First-principles data

Compound  Symmetry  Case  Method  Remark  Mean electron mass [electron masses]  observed
trigonal Al3Ga2InAs6  P3m1  [11-20] axis strained by +1.6%, remaining dimensions unchanged  AK13  -  0.21  -
rhombohedral Ti2Hf2CaSr2BaO12  R3m  -  r2SCAN  doubtful: the result may have an error that comes from the set-up or the analysis  0.98  -
triclinic Hg3GeO4  P1  -  LDA  -  0.59  -
orthorhombic Ag3BrI2  Imm2  -  LDA  -  0.14  -
triclinic Pb2ZnMg3S4Se2  P1  -  r2SCAN  -  0.60  -
β-NaFeO2-type MgSiN2  -  -  HSE06  -  0.36  -
triclinic C3H6N10O3  P1  -  rVV10  doubtful  6.02  -
C2H9N4O4P  Cc  -  rVV10  doubtful: the cell isn't fully relaxed  2.99  -
orthorhombic Ag2Cs4PAs  Amm2  (100) in-plane biaxial strain of +1.6%  r2SCAN  doubtful  0.40  -
SnTiO3  R-3c  -  TASK  doubtful  0.80  -
cubic perovskite CdCsF3  -  -  PBEsol+D3(BJ)  -  0.40  -
trigonal W2AlNaO8  P-3m1  -  AM05  doubtful  2.47  -
CuGaC4N4  P-43m  -  LDA  -  2.44  -
monoclinic BiSeI  P2_1/m  (100) in-plane biaxial strain of -0.5%  mBEEF  -  0.28  -
hexagonal IrCsS2  P6_3/mmc  -  BEEF-vdW  -  0.45  -
orthorhombic Ti2BaO5  Pnma  under biaxial strain of +1.5% in the (100) plane, other dimensions fixed  r2SCAN  -  2.25  -
CdAl2O4  Imma  +1.5% biaxial strain in the (001) plane  r2SCAN  -  0.31  -
triclinic MgAs4O8  P-1  -  WC  -  0.99  -
orthorhombic Al4CO4  Cmc2_1  -  r2SCAN+D4  -  0.40  -
hexagonal AlGaZn4O7  P6_3/mmc  cell parameters taken from Zn4InAlO7  PBEsol  -  0.21  -
β-Ge3N4  -  -  PBEsol  -  0.24  -
monoclinic C4H2N4S4  C2/c  at p = 6 GPa  rVV10  doubtful: two programs disagree under rVV10  1.95  -
half-Heusler TiPtGe  F-43m  -  MS2  -  0.58  -
9R-ZnS  -  -  WC  -  0.17  ZnS (phase not stated): electron mass 0.28 m_e (300 K)
monoclinic NaHSe  P2_1/m  +0.75% shear, axes [001] and [010]  HSE06  -  0.28  -
tetragonal AgYSe2  P-42_1m  -  r2SCAN  -  0.38  -
trigonal Al3Ga5Se5S3  P3m1  at p = 4.5 GPa  GLLB-SC  doubtful  0.56  -
orthorhombic MgSnPbTe3  Imm2  -  r2SCAN  doubtful: the gap is so narrow that the bands may be inverted  0.22  -
triclinic C18H12Br4  P-1  -  LDA  -  0.63  -
orthorhombic TaGaPb4O8  Cmmm  at p = 6 GPa  HSE06  -  0.34  -
rhombohedral Pb7S3Se3Te  R3m  -  r2SCAN  doubtful  0.18  -
triclinic C6H16O14  P-1  -  HISS  -  0.68  -